Calculated properties

TlSc2O3Cl3 [P-3m1] was studied in r²SCAN+rVV10, where its bulk modulus equals 46 GPa. Within PBE, tetragonal Hf₃Si₂ [P4/mbm] is found to have a bulk modulus of 143 GPa. Within r2SCAN, α-Ta₃Ge is found to have a bulk modulus of 211 GPa. Within r2SCAN, AuCu3-type ThSn3 [Pm-3m] is found to have a bulk modulus of 74 GPa. Within r2SCAN, trigonal BaMg₂IrH₈ [P3̄m1] is found to have a bulk modulus of 49 GPa. monoclinic lithium oxalate [P2₁/c] was studied in r2SCAN, where its bulk modulus equals 52 GPa. tetragonal BiAlO₄ [I4₁md] was studied in r2SCAN, where its bulk modulus equals 180 GPa. CrReO4 [C2/m] was studied in r²SCAN+U, where its bulk modulus equals 247 GPa.